DFT results

Calculations on LaYAl2O6 [#44] (+1.6% [100] uniaxial strain, lateral dimensions fixed) with GGA-PBEsol yield a computed minimum vertical band gap of 4.098 eV.
Calculations on C5H5BrNO4Re [#2] (P = 3 GPa) with HSE06+D3(BJ) yield a computed minimum vertical band gap of 4.112 eV.
With HSE06@PBE, we obtain for KSb [#14] a computed minimum vertical band gap of 1.144 eV. Experimentally, KSb (P21/c) has a band gap of 0.9 eV.
Calculations on CsCdCl2Br [P4/mmm] with BLYP yield a computed minimum vertical band gap of 1.203 eV.